{"compound": "MgMoFe4", "space_group": "F-43m", "method": "DFT-r2SCAN", "4d orbital population per Mo atom (occupied states)": 5.5, "EF-referenced center of mass of the occupied Mo 4d partial DOS [eV]": -2.70, "3d orbital population per Fe atom (occupied states)": 6.8, "EF-referenced center of mass of the occupied Fe 3d partial DOS [eV]": -2.61}